First-principles data

formula; symmetry; case; method; separation of the aluminum–antimony neighbours most extended by the load when sheared to 0% strain [angstrom]; separation of the aluminum–antimony neighbours most extended by the load when sheared to 1.4% strain [angstrom]; separation of the aluminum–antimony neighbours most extended by the load when sheared to 3.5% strain [angstrom]; separation of the aluminum–antimony neighbours most extended by the load when sheared to 7% strain [angstrom]; separation of the aluminum–antimony neighbours most extended by the load when sheared to 10.5% strain [angstrom]; separation of the aluminum–antimony neighbours most extended by the load when sheared to 14% strain [angstrom]
AlSb; F-43m, #216; sheared along [11-2] on (111), cell otherwise free to relax; r²SCAN; 2.674; 2.674; 2.675; 2.678; 2.683; 2.690